* Nb4GaGeC2 (P-6m2), (10-10) surface: RPBE ΔE_O (RPBE) -1.199 eV
* Al12Si (Im-3), (310) face: RPBE ΔE_O (RPBE) -1.589 eV
* CuGeSiP3 (Cm), (010) face: RPBE ΔE_O (RPBE) 0.22 eV, ΔE_CO* (RPBE) -0.38 eV, DFT-RPBE adsorption energy of atomic oxygen minus that of CO 0.60 eV
* Sc5Ga2Sb (Cmcm), slab: large: RPBE ΔE_O (RPBE) -3.423 eV